Computed values

Q: What does DFT-r2SCAN give for an orthorhombic UMoC2(012) slab (Pnma)?
A: The workfunction is 2.81 eV.